Computed values

formula; space group; functional; result
Ti2NbN3; Immm, no. 71; DFT-r2SCAN; "reflectance at 450 nm 61 %; reflectance at 550 nm 82 %; reflectance at 633 nm 87 %; reflectance at 650 nm 88 %"
Cs2GaVCl6; Fm-3m, no. 225; r2SCAN+U+rVV10; separation of the two highest valence bands in the VBM spin channel 0.35 eV
C12H8FN3; P-1; r2SCAN+rVV10; "number of electrons in occupied 2p states per F atom 5.3; F 2p-band center vs. VBM (occupied states) -6.34 eV"
KIrCl4; C2/c, no. 15; r2SCAN+rVV10; electron band mass 4.20 m₀
Au5Ga2Al2; P-1, no. 2; DFT-r2SCAN; "bare conduction-electron plasma energy Ep 5.71 eV; lowest principal unscreened plasma frequency 5.19 eV; position of the lowest plasmon resonance 12.56 eV; plasmonic figure of merit −ε′/ε″ at 633 nm 0.47; solar absorptivity of the opaque material 29 %; luminous transmittance T_lum for a 10 nm thin film 18 %"
YbNi5Si3; Pnma, no. 62; DFT-r2SCAN; "mean Yb Bader volume 13.8 Å3; mean Ni Bader volume 12.4 Å3; mean Si Bader volume 12.7 Å3"
ZrFe4Pt; F-43m, no. 216; DFT-r2SCAN; "rigidity modulus 82.3 GPa; Young's modulus 213 GPa; negative ratio of transverse to axial strain 0.29; density ρ 10.2 g/cm3; bulk modulus 172 GPa; AU 0.09"
Ca3NiSb3; C2/m; r2SCAN+rVV10; "Ca 3d projected DOS at the Fermi level (states/eV per Ca atom) 0.22; Ni 3d projected DOS at the Fermi level (states/eV per Ni atom) 0.61; Sb 5s projected DOS at the Fermi level (states/eV per Sb atom) 0.023; Sb 5p projected DOS at the Fermi level (states/eV per Sb atom) 0.39"